First-principles data

Task: estimate the RPBE on rescaled r²SCAN geometries result for an additional O atom in a-Ti60Ni40 (single cell, most stable site, Ti neighbors at 1.99, 2.07, 2.07, 2.11, 2.14, 2.19 Å, ZPE not included) (remark: not checked against measurements; a learned potential made the glass).
Answer: dissolution energy per atom from gaseous triplet O2 at the most stable site -5.02 eV

Q: What does RPBE on rescaled PBEsol geometries give for an additional O atom in a-VN (begun with parallel moments, in one cell, at the most stable site, with nearby atoms V 1.94, V 1.99, V 2.07, V 2.29 Å away, without zero-point energy) (remark: not checked against measurements; the magnetic state may change with the impurity at a site; the glass itself settled at a site, which makes this unsure; a most stable site has a host atom moved to another place, and a lower one may have been missed; a learned potential made the glass)?
A: The dissolution energy per atom from gaseous triplet O2 at the most stable site is -2.95 eV.

Task: estimate the PBEsol on rescaled r²SCAN geometries result for an extra He atom in amorphous Ta36Si14N50 (in one cell, at the most stable site, with nearby atoms N 2.31, Ta 2.34, N 2.35, N 2.44, N 2.45, Ta 2.73 Å away, without zero-point energy) (remark: not checked against measurements; the glass itself settled at a site, which makes this unsure; a most stable site has a host atom moved to another place, and a lower one may have been missed; a learned potential made the glass).
Answer: solution energy of helium at the most stable site per atom, w.r.t. He gas 0.77 eV

Task: estimate the RPBE on rescaled r²SCAN geometries result for an additional B atom in a-Ta2N (ensemble average over cells, no zero-point contribution) (remark: not checked against measurements; a most stable site has a host atom moved to another place, and a lower one may have been missed; a site's energy may be too low, if the glass itself settled; a learned potential made the glass).
Answer: solution energy at the most stable site per atom, relative to α-rhombohedral B -1.51 eV

Q: What does RPBE on rescaled r²SCAN geometries give for an extra S atom in amorphous W2N (in one cell, at the most stable site, with nearby atoms W 2.31, W 2.37, W 2.46, W 2.47, W 2.53 Å away, without zero-point energy) (remark: not checked against measurements; the glass itself settled at a site, which makes this unsure; a cell of the glass isn't fully settled; a most stable site has a host atom moved to another place, and a lower one may have been missed; a learned potential made the glass)?
A: The dissolution energy per atom from gaseous triplet S2 at the most stable site is -1.52 eV.

Q: What does RPBE on rescaled r²SCAN geometries give for an additional F atom in a-Al60Ti40 (energetically most favourable site in one cell, with titanium neighbours 2.05, 2.05, 2.08 and 2.12 Å away, ZPVE omitted) (remark: not checked against measurements; a learned potential made the glass)?
A: The solution energy per atom at the most stable site relative to F2 gas is -3.03 eV.

Q: What does DFT-r2SCAN give for an additional H atom in a-W64B20N16 (single structural model, most stable position, neighboring tungsten atoms at 1.83, 1.85 and 1.89 Å, no zero-point correction) (remark: not checked against measurements; a learned potential made the glass)?
A: The solution energy per atom at the most stable site relative to H2 gas is -0.09 eV.

Q: What does RPBE on rescaled r²SCAN geometries give for an additional H atom in a-Ti47N33O20 (single structural model, most stable position, neighboring titanium atoms at 1.80, 1.82 and 1.93 Å, no zero-point correction) (remark: not checked against measurements; a learned potential made the glass)?
A: The solution energy per atom at the most stable site relative to H2 gas is -0.25 eV.

Q: What does RPBE on rescaled r²SCAN geometries give for an additional F atom in a-Ta50C25N25 (single structural model, most stable position, neighboring tantalum atoms at 2.12, 2.16 and 2.52 Å, no zero-point correction) (remark: not checked against measurements; a site's energy may be too low, if the glass itself settled; a most stable site has a host atom moved to another place, and a lower one may have been missed; a learned potential made the glass)?
A: The solution energy per atom at the most stable site relative to F2 gas is -3.54 eV.

Task: estimate the RPBE on rescaled r²SCAN geometries result for an additional Cl atom in a-Ta50Si20N30 (ensemble average over cells, no zero-point contribution) (remark: not checked against measurements; a site's energy may be too low, if the glass itself settled; a most stable site has a host atom moved to another place, and a lower one may have been missed; the glass itself settled at a site, which makes this unsure; a learned potential made the glass).
Answer: solution energy per atom at the most stable site relative to Cl2 gas 0.46 eV

Task: estimate the PBEsol on rescaled r²SCAN geometries result for an additional F atom in a-Ta50Si20N30 (ensemble average over cells, no zero-point contribution) (remark: not checked against measurements; a most stable site has a host atom moved to another place, and a lower one may have been missed; the glass itself settled at a site, which makes this unsure; a learned potential made the glass).
Answer: solution energy per atom at the most stable site relative to F2 gas -3.17 eV